Simulation summary

When the reaction O-SiCl3* + H2 → O-SiHCl2* + HCl (co-reactant's ligand exchange; following O-H* + SiCl4 → O-SiCl3* + HCl; the grafted Si is bonded to one O of the surface) on α-cristobalite SiO2(101) with 4.9 single silanols per nm² (1.63 nm² cell) is calculated with transition-state theory on RPBE//r²SCAN+rVV10 (remark: r2SCAN+rVV10 missed its lab check on barriers), the decadic logarithm of the rate of passage over the barrier (s⁻¹ per empty site) starting from gas at 1 Torr and 100 °C is -27.9, the decadic logarithm of the rate of passage over the barrier (s⁻¹ per empty site) starting from gas at 1 Torr and 200 °C is -21.1, the decadic logarithm of the rate of passage over the barrier (s⁻¹ per empty site) starting from gas at 1 Torr and 300 °C is -16.7 and the decadic logarithm of the rate of passage over the barrier (s⁻¹ per empty site) starting from gas at 1 Torr and 400 °C is -13.6.